Pd<sub>7</sub>Te (No. 225) | r2SCAN | bulk elastic modulus: 168 GPa
GaSbSe (No. 156) | r²SCAN+D4 | bulk elastic modulus: 43 GPa
stannite CdCu<sub>2</sub>GeTe<sub>4</sub> | r²SCAN+rVV10 | bulk elastic modulus: 54 GPa
BeMn<sub>2</sub>Ba<sub>2</sub>As<sub>2</sub>Te<sub>2</sub> (No. 115) | r²SCAN+rVV10 | bulk elastic modulus: 49 GPa
Cr<sub>4</sub>CH<sub>3</sub> (No. 221) | r2SCAN | bulk elastic modulus: 187 GPa
Mo<sub>2</sub>MnO<sub>7</sub> (No. 15) | r2SCAN | bulk elastic modulus: 22 GPa
MgK<sub>2</sub>H<sub>4</sub> (No. 139) | r2SCAN | bulk elastic modulus: 24 GPa
Mn<sub>2</sub>ZrScSi<sub>2</sub> (No. 14) | r2SCAN | bulk elastic modulus: 111 GPa
Pb<sub>2</sub>PoS (No. 166) | r2SCAN | bulk elastic modulus: 47 GPa
TiAl3-type Pd3Tl (I4/mmm) | r2SCAN | bulk elastic modulus: 150 GPa
V<sub>2</sub>Fe<sub>4</sub>CdO<sub>12</sub> (No. 64) | r²SCAN+U | bulk elastic modulus: 141 GPa
indium antimonide (No. 12) | r²SCAN+rVV10 | bulk elastic modulus: 40 GPa; vs measured: InSb (zincblende, F-43m): bulk modulus 47 GPa